Simulation summary

Lu₃AlO₆ (Cmc2₁) ((100)-plane biaxial strain: +2.4%) was studied in hybrid DFT (HSE06), where its calculated smallest direct gap equals 5.797 eV, its energy relative to the unstrained cell equals 14.33 meV/atom and its mean in-plane stress, positive in tension equals 7.677 GPa.

4H-ZnS (P6₃mc) ([0001] axis strained uniaxially by +1%) was studied in DFT (LDA), where its calculated smallest direct gap equals 1.948 eV. In the lab, unstrained ZnS (4H, P63mc) shows a band gap of 3.85 eV.

Within rev-vdW-DF2, CrPt3Se8 (C2/m) is found to have a calculated band gap of 0.00 eV.

Within r²SCAN+D3(BJ), Zr₃Pt₂S₇Se₃ (P3m1) is found to have a formation energy of -1.24 eV/atom.

LaAgAuGa₂ (P4/nmm) was studied in MACE-MPA-0 (machine-learned potential) (remark: without LO-TO splitting), where its highest zone-center phonon frequency equals 194 cm-1.

Within rVV10, C₅₂H₄₆Se₄ (P-1) (remark: doubtful) is found to have a mean electron effective mass of 5.82 m_e.

Sc₂NiGaO₆ (R3) was studied in DFT-PBEsol, where its net magnetic moment equals 0.10 μB/atom.

Within DFT-PBEsol, Ti2Pd3NiGe3 (Amm2) (-1.5% biaxial strain in the (001) plane) is found to have a density of states within about 0.2 eV of the Fermi level of 0.934 states/eV per atom, an energy relative to the unstrained cell of 5.634 meV/atom and a mean in-plane stress, positive in tension of -3.791 GPa.

Within mBEEF, VFe₅S₈ (Pm) (at a pressure of 20 GPa) is found to have a calculated band gap of 0.00 eV.

Within r²SCAN+rVV10, VMo₂Se₄Te₂ (P3m1) is found to have a largest spin moment on one atom of 1.198 μB.

Within hybrid DFT (HSE06), LaFe₂Sn (P6₃/mmc) (in the LaFe₂Ge lattice) is found to have a density of states within about 0.2 eV of the Fermi level of 0.594 states/eV per atom, a spin polarisation near the Fermi level of -45.17 % and a largest spin moment on one atom of 2.469 μB.

Within optPBE-vdW, MgRuCo₂C (P4/mmm) (remark: doubtful) is found to have a magnetocrystalline anisotropy (positive for an easy axis) of -0.010 meV/atom, a magnetocrystalline anisotropy per volume (positive for an easy axis) of -0.142 MJ/m³ and an orbital moment of the most magnetic element of 0.007 μB.

Within mBJ, KNCO (R3m) is found to have a mean electron effective mass of 0.75 m_e.

Ti₄O₅ (I4/m) ((001)-plane biaxial strain: +2%) was studied in MS0, where its density of states within about 0.2 eV of the Fermi level equals 0.491 states/eV per atom.

Within DFT-PBEsol, FeMn₃Ni₃ (P1) (in the FeMn₃Pd₃ lattice) is found to have a density of states within about 0.4 eV of the Fermi level of 1.257 states/eV per atom and a largest spin moment on one atom of 3.473 μB.

Within SevenNet-l3i5 (machine-learned potential), Ni₄S (P-42₁c) is found to have a formation energy of -0.07 eV/atom.